Simulation summary

crystal	symmetry	case	theory	remark	result
dissociative electron capture by gaseous CH2FCHF2 to give CHF2CHF + H⁻	-	parent molecule: 1,1,2-trifluoroethane	ωB97M-V//ωB97X-D3(BJ)	not checked against measurements	thermochemical threshold energy at 0 K 3.50 eV
Cu-doped ferromagnetic Ni(100) (one Ni site substituted, 3.4 Å below the surface)	-	-	RPBE on rescaled rev-vdW-DF2 geometries	the same calculation in rev-vdW-DF2 missed its lab check on pure metals	substitution energy (Cu taken from solid Cu, Ni returned to ferromagnetic solid Ni) 0.18 eV; segregation energy (from the like site 5.2 Å deep, negative if this site is favored) 0.02 eV
SiO2 (amorphous, Si-CH3 coverage 4.1 nm⁻²)	-	C atom (in a molecule with no bond to the surface; bonded to 2 H and 2 C) of intact adsorbed Si(nPr)(OMe)3, at a coverage of 0.69/nm²	HSE06 ΔSCF on r²SCAN+rVV10 geometries	not checked against measurements; one small patch, and a learned potential made the glass	core-level C 1s binding-energy shift (relative to C bonded to 2 H and 2 C in gaseous Si(nPr)(OMe)3) -0.98 eV
the aqueous cleavage of the Si-N bond of Si(OH)2-NH in the ring Si(OH)2NH(SiH2NH) (a cluster model of silicon nitride) by F⁻	-	3 further explicit waters, etchant at 1 mol/L, associative path	ωB97M-V/SMD//B3LYP-D4	this method missed its lab check	Gibbs energy of the reactant complex relative to the separated reactants (25 °C) 23.4 kJ/mol; Gibbs energy of the first transition state relative to the separated reactants (Si-F forms, 25 °C) 34.0 kJ/mol; Gibbs energy of the intermediate relative to the separated reactants (adduct, 25 °C) 15.0 kJ/mol; Gibbs energy of the second transition state relative to the separated reactants (Si-N breaks and 2 H transfers, 25 °C) 18.5 kJ/mol; Gibbs energy of the product complex relative to the separated reactants (25 °C) -67.1 kJ/mol
the gas-phase dissociative electron attachment e⁻ + SeO2(OH)2 → SeO2(OH) + OH⁻	-	-	r²SCAN-D4//ωB97X-D3(BJ)	not checked against measurements	thermochemical threshold energy at 0 K 0.95 eV
(Mg, Ge)-codoped w-GaN with Mg on 12.5% and Ge on 12.5% of cation sites	-	fully relaxed, single Ga36Mg6Ge6N48 SQS	HSE06 hybrid DFT	not checked against measurements	static permittivity perpendicular to c (at fixed strain) 9.38; static permittivity along c (at fixed strain) 10.39
clean Cu(111)	-	reaction RuO4 → RuO3* + O* at a full inhibitor layer of 2,2,6,6-tetramethyl-3,5-heptanedione (enol) (bound by Hthd → C11H19O2* + ½ H2; 1.3 per nm²), A = 1.48 nm² per cell	optB88-vdW//r²SCAN+rVV10	not checked against measurements; from a constrained structure, not a true saddle; the inhibitors move aside, over an unknown barrier	transition-state energy (relative to the separated reactants) -2.66 eV; activation barrier (from the adsorbed state) 0.56 eV; shift of the transition-state energy by the inhibitor (inhibited less uninhibited surface, each at its best site) -0.76 eV
the gas-phase reaction MoHI3 → MoI2 + HI	-	-	transition-state theory on ωB97M-V	not checked against measurements; unsure, as CCSD(T) disagrees; spin-contaminated; the products need a change of spin	log10 of the high-pressure rate constant in s⁻¹ (200 °C) -9.8; log10 of the high-pressure rate constant in s⁻¹ (300 °C) -5.6; log10 of the high-pressure rate constant in s⁻¹ (400 °C) -2.7
dissociative electron ionisation of an isolated SiHF3 molecule into SiHF2⁺, atomic fluorine and 2 outgoing electrons	-	-	r²SCAN-D4//ωB97X-D3(BJ)	not checked against measurements	thermochemical threshold energy at 0 K 15.37 eV
reaction (Cp)* → CHCHCHCHCH* on Si-terminated PtSi(011) (axes b < a < c)	-	-	RPBE//rev-vdW-DF2	not checked against measurements	reaction energy (each species adsorbed separately) 0.26 eV
gas-phase reaction TiF → Ti + F	-	-	ωB97M-V//PBE0-D3(BJ)	a ground state's spin is unsure	bond dissociation enthalpy at 298 K 559.0 kJ/mol; Gibbs energy of reaction at 298 K and 1 bar 529 kJ/mol; Gibbs energy of reaction at 500 K and 1 bar 509 kJ/mol; Gibbs energy of reaction at 700 K and 1 bar 487 kJ/mol
Ge (Fd-3m) substitutionally doped with 1.4×10²¹ cm⁻³ Ga (3.12 at.%)	-	neutral dopants arranged periodically, fixed undoped r2SCAN cell, without spin-orbit interaction, Ec evaluated at L	HSE06 on r²SCAN geometries	not checked against measurements	number of free holes per dopant 1
a shorted capacitor of tetragonal (P4mm) PbTiO3 (001) between Pt(001) electrodes	-	9 cation planes thick, ending in TiO2, fcc Pt strained to fit the film, abrupt single-domain model	r²SCAN+rVV10	not checked against measurements; the film is so thin that its interfaces distort its middle; a band edge is near the Fermi level in r2SCAN+rVV10, so carriers may spill into the film	out-of-plane polarization in the film's middle as a share of the bulk's 80 %
the reaction (CH3)2NNH2* → N(CH3)2* + NH2* on Ir(111) precovered with 9.7 F per nm²	-	1.03 nm² cell	harmonic transition-state theory on r²SCAN+rVV10//rev-vdW-DF2	the same calculation in rev-vdW-DF2 missed its lab check on clean surfaces' barriers; the barrier may be too low, as DFT didn't follow the whole path	log10 of the forward rate constant in s⁻¹ (200 °C) 4.9; log10 of the forward rate constant in s⁻¹ (300 °C) 6.4; log10 of the forward rate constant in s⁻¹ (400 °C) 7.5; log10 of the backward rate constant in s⁻¹ (300 °C, per site at unit coverages) 0.7
isolated neutral F–Nb atom pair	-	lowest state found, head-on (180° c.m. scattering), c.m. energies	scalar-relativistic MP2	not checked against measurements	distance of closest approach (at 1000 eV) 0.4519 Å
Pca2₁ ZrO2 with 3.12% Ce on the cation sites	-	fully relaxed, single Zr31CeO64 SQS	HSE06 hybrid DFT	not checked against measurements	Hill bulk modulus 208 GPa; Hill shear modulus 107 GPa
GaN (gallium(III) nitride)	-	Fe_Ga, lowest-energy structure taken separately for each charge	HSEsol	not checked against measurements	lowest principal value of the elastic dipole (positive if it expands the crystal) (charge -1, Fermi level at the valence band top) 2.3 eV; middle principal value of the elastic dipole (positive if it expands the crystal) (charge -1, Fermi level at the valence band top) 3.4 eV; highest principal value of the elastic dipole (positive if it expands the crystal) (charge -1, Fermi level at the valence band top) 5.5 eV
clean wurtzite ZnO(10-10)	-	Hf atom (in C4H12HfN2; bonded to 2 N, and to 3 O of the surface) of the adsorbed product of the step Hf(NMe2)3* → Hf(NMe2)2* + NMe2* (earlier: Hf(NMe2)4 dissociates at its bond to NMe2), at a coverage of 0.75/nm²	r²SCAN+rVV10	the product may have lower forms	shortest bond length Hf-N 2.31 Å; longest bond length Hf-N 2.32 Å; shortest bond length Hf-O (to the surface) 1.92 Å; longest bond length Hf-O (to the surface) 2.04 Å; height above the adsorbate-free surface's top heavy atom 0.2 Å
bixbyite In2O3	Ia-3	Zr on In's site, C2-symmetric In site, charge +1, no free-carrier scattering, 1e20 defects/cm³	PBEsol (partly with r²SCAN force constants) + T-matrix and Boltzmann transport	the same calculation in r2SCAN missed its lab check on dopants that give free carriers; the defect's scattering is probably a little low	lattice thermal conductivity at 300 K (free paths limited by boundaries to 20 nm) 3.53 W/(m K); lattice thermal conductivity at 300 K (free paths limited by boundaries to 100 nm) 5.94 W/(m K); lattice thermal conductivity at 300 K (free paths limited by boundaries to 1000 nm) 10.0 W/(m K)
BN	F-43m	Co on B's site, in its lowest form at each charge	HSE06 hybrid DFT	not checked against measurements	change in formation energy at a hydrostatic volume change of -1.5% (charge +1, Fermi level at the valence band top) 291 meV; change in formation energy at a hydrostatic volume change of +1.5% (charge +1, Fermi level at the valence band top) -283 meV; change in formation energy at -2% biaxial strain in the (001) plane in the most favourable orientation (charge +1, Fermi level at the valence band top) 569 meV; change in formation energy at +2% biaxial strain in the (001) plane in the most favourable orientation (charge +1, Fermi level at the valence band top) -506 meV; change in formation energy at -1% strain under uniaxial stress along [110] in the most favourable orientation (charge +1, Fermi level at the valence band top) 172 meV; change in formation energy at +1% strain under uniaxial stress along [110] in the most favourable orientation (charge +1, Fermi level at the valence band top) -184 meV
reaction Sc(MeCp)3* + H* → Sc(MeCp)2* + MeCpH* on Al/Sc-terminated Al3Sc(111)	-	MeCpH: 1-methylcyclopentadiene	optB88-vdW//rev-vdW-DF2	the same calculation in rev-vdW-DF2 missed its lab check; the saddle is only one stage's, and another may be higher; DFT didn't follow the whole path	activation barrier from the separately adsorbed reactants 1.37 eV
reaction cyclo[CCHCHCHCH]* → CHCHCHCHC* on Ru/Si-terminated CsCl-type RuSi(110)	-	-	harmonic transition-state theory on optB88-vdW//rev-vdW-DF2	the same calculation in rev-vdW-DF2 missed its lab check on barriers	log10 of the forward rate constant in s⁻¹ (200 °C) -0.9; log10 of the forward rate constant in s⁻¹ (300 °C) 1.6; log10 of the forward rate constant in s⁻¹ (400 °C) 3.3
isolated neutral Li–Na atom pair	-	pair energy minus the sum of the isolated-atom energies, lowest state found	scalar-relativistic CCSD(T)	not checked against measurements	interaction energy (1.2 Å apart) 5.412 eV; interaction energy (1.3 Å apart) 3.877 eV; interaction energy (1.4 Å apart) 2.835 eV; interaction energy (1.5 Å apart) 2.079 eV; interaction energy (1.6 Å apart) 1.496 eV; interaction energy (1.8 Å apart) 0.632 eV
hydrogen-terminated silicon (111) with one Si-H bond per top-layer atom	-	etch step (*Si)Si(OH)3 + H2O(g) → *SiH + Si(OH)4(g) (H2O breaking the last Si-Si back bond; once the site has reacted with 2 H2O), simulation cell of 1.15 nm²	transition-state theory on HSE06-D3(BJ)//r²SCAN+rVV10 with a CCSD(T) cluster correction	r2SCAN+rVV10 missed its lab check on barriers	log10 of the rate of crossing the barrier in s⁻¹ (from the gas at 1 Torr, per free site, 25 °C) -17.8; log10 of the rate of crossing the barrier in s⁻¹ (from the gas at 1 Torr, per free site, 250 °C) -9.6; log10 of the rate of crossing the barrier in s⁻¹ (from the gas at 1 Torr, per free site, 600 °C) -5.2; log10 of the rate constant of crossing the barrier in s⁻¹ (from the adsorbed state, 25 °C) -13.8; log10 of the rate constant of crossing the barrier in s⁻¹ (from the adsorbed state, 250 °C) -3.0; log10 of the rate constant of crossing the barrier in s⁻¹ (from the adsorbed state, 600 °C) 2.7